{"formula": "Mo2S3Se", "sg": "R3m", "case": "As substituting for Se (site 1 of 2), 1 in 6", "xc": "r2SCAN+D3(BJ)", "remark": "doubtful", "net spin magnetic moment per cell [Bohr magnetons]": 0.250, "max. atomic spin moment ms [Bohr magnetons]": 0.047}
{"formula": "Y3GeC", "sg": "Cmcm", "case": "(100) surface, 5.5 Å film", "xc": "DFT (r2SCAN)", "N(E) within ~0.4 eV of EF [states/eV per atom]": 0.636}
{"formula": "Al1 B2 Ba1 Ga1 O7", "sg": "R3", "xc": "DFT-LDA", "remark": "doubtful: it includes the strain energy of another functional's geometry", "energy relative to the composition-weighted average of BaGa2B2O7 and BaAl2B2O7 in their R32 forms [meV per atom]": -2.778}
{"formula": "In1 Rh2 Y2(010) surface", "sg": "Immm", "case": "5.8 Å thin film", "xc": "vdW-DF3-opt1", "calculated Eg [eV]": 0.00}
{"formula": "C2 Cr2 N3 Ti3", "sg": "R-3m", "xc": "PBEsol+DMFT", "largest screened d-shell local moment in the paramagnetic phase [Bohr magnetons]": 1.986, "maximum instantaneous local moment of a d shell [Bohr magnetons]": 2.575}
{"formula": "Sn2 Ta1", "sg": "I4/mcm", "case": "Ga replacing Sn, site fraction 1/16", "xc": "DFT-LDA", "remark": "doubtful: it includes the strain energy of another functional's geometry", "substitutional energy [eV]": 0.33}
{"formula": "Cu2 Ga1 La1 Sn1", "sg": "P4/nmm", "xc": "DFT (r2SCAN)", "length of lattice vector a [angstrom]": 4.401, "lattice parameter c [angstrom]": 10.25}
{"formula": "Ir1 Ni5 Zn6", "sg": "Cmmm", "xc": "DFT-LDA", "remark": "doubtful: it includes the strain energy of another functional's geometry", "enthalpy of formation [eV/atom]": -0.30}
{"formula": "In1 Mg2 Y3 Zn3", "sg": "Amm2", "xc": "PET-OMAD-S (machine-learned potential)", "V/N [A^3/atom]": 21.7}
{"formula": "Al1 Ba1 In1 Pd2(100) surface", "sg": "P4/nmm", "case": "4.6 Å thin film", "xc": "hybrid DFT (HSE06)", "calculated Eg [eV]": 0.00}
{"formula": "Br2 Ca1 Cl1 Na1(100) surface", "sg": "Cmcm", "case": "4.1 Å thin film", "xc": "hybrid DFT (HSE06)", "calculated minimum direct band gap [eV]": 5.136}
{"formula": "Mn3 Sn1(0001) surface", "sg": "P63/mmc", "case": "6.4 Å thin film", "xc": "DFT (PBEsol)", "E_vac − EF [eV]": 4.56}
{"formula": "Co1 Fe3 Ti6 Zn2", "sg": "I4mm", "xc": "DFT (r2SCAN)", "remark": "doubtful", "calculated Eg [eV]": 0.00}
{"formula": "aurous iodide", "sg": "C2/m", "case": "sheet, 4 monolayers", "xc": "HSE06+D3(BJ)", "calculated minimum direct band gap [eV]": 2.293, "harmonic mean of the directional hole effective masses [mₑ]": 0.262}
{"formula": "Al1 Mg1 Si3 Sr1", "sg": "P3m1", "xc": "PET-MAD-S 1.6 (machine-learned potential)", "Voigt–Reuss–Hill shear modulus [GPa]": 27.29, "Hill Young's modulus EH [GPa]": 69.48, "largest normal-mode wavenumber at the simulation cell's Brillouin-zone center [1/cm]": 308.8, "energy relative to the composition-weighted average of SrMgSi4 and SrMgAl4 in their P6/mmm forms [meV per atom]": -41.18, "Poisson's ratio (Hill)": 0.273, "longitudinal sound velocity vl (polycrystalline) [km/s]": 5.341}
{"formula": "ordered Hf0.6Zr0.4C", "sg": "I4/mmm", "case": "neutral interstitial H atom, 50 atoms/cell", "xc": "DFT (PBEsol)", "N(E) within ~0.4 eV of EF [states/eV per atom]": 0.153}
{"formula": "ordered Ta3W0.5Mo0.5(100) surface", "sg": "I4/mmm", "case": "9.1 Å thin film", "xc": "DFT (r2SCAN)", "E_vac − EF [eV]": 4.78}
{"formula": "Cu7 Ni5", "sg": "Pmm2", "case": "neutral Ni vacancy (site 4 of 5), 48 atoms/cell", "xc": "r2SCAN+rVV10", "N(E) within ~0.4 eV of EF [states/eV per atom]": 0.787, "spin polarization near the Fermi level [%]": -47.06, "net spin magnetic moment per cell [Bohr magnetons]": 8.66, "max. atomic spin moment ms [Bohr magnetons]": 0.670}
{"formula": "ordered CsMg0.5Cd0.5P", "sg": "P-4m2", "xc": "DFT (PBEsol)", "calculated largest energy gap near the Fermi level [eV]": 0.839, "calculated highest occupied to lowest unoccupied eigenvalue gap [eV]": 0.839}
{"formula": "Au2 Ga2 In1", "sg": "P63/mmc", "case": "neutral Ga-on-In antisite defect, supercell size: 30 atoms, reference: pure elements", "xc": "PET-OMAD-S (machine-learned potential)", "defect formation energy [eV]": 0.09}
{"formula": "Ca1 Nb3 O8", "sg": "Cm", "xc": "MACE-MPA-0 (machine-learned potential)", "Voigt–Reuss–Hill shear modulus [GPa]": 28.85, "Hill Young's modulus EH [GPa]": 80.32, "Poisson's ratio (Hill)": 0.392, "longitudinal sound velocity vl (polycrystalline) [km/s]": 6.274, "S-wave velocity of the polycrystalline material [km/s]": 2.643, "θD^el [K]": 361.0}
{"formula": "ordered Sr0.5Ca0.5N2", "sg": "C2", "case": "Ba replacing Sr, site fraction 1/4", "xc": "DFT (PBEsol)", "N(E) within ~0.4 eV of EF [states/eV per atom]": 0.448}
{"formula": "C4 Hf2 Si1 Ti1", "sg": "P3m1", "case": "In replacing Ti, site fraction 1/4", "xc": "TM", "net spin magnetic moment per cell [Bohr magnetons]": 0.935, "max. atomic spin moment ms [Bohr magnetons]": 0.085}
{"formula": "Al1 Cu1 Nb1(110) surface", "sg": "I4mm", "case": "12.2 Å thin film", "xc": "DFT (PBEsol)", "N(E) within ~0.2 eV of EF [states/eV per atom]": 0.553}